DFT results

Ga-Zn-O in the amorphous phase (Ga:Zn at. ratio 5:1), O atom (bonded to 3 Ga; 3.09 Å from the defect) at an O vacancy (charge 0; the missing O was bonded to 2 Ga and 1 Zn; nearest metals Ga at 1.6 Å, Ga at 1.6 Å, Zn at 2.3 Å, Ga at 2.9 Å and Ga at 3.2 Å) by HSE06 on r2SCAN geometries (remark: such values missed their lab check; a learned potential made the glass) => C_Q(¹⁷O) 5.58 MHz